{"compound": "PbSi3", "space_group": "R3m", "method": "PBEsol", "theoretical density [g/cm3]": 4.983, "average nearest-neighbor distance ⟨dNN⟩ [Å]": 2.426, "a-axis lattice constant [Å]": 4.077, "c-axis lattice parameter [Å]": 20.24, "average Pb-site bond length (4 nearest neighbors) [Å]": 2.603}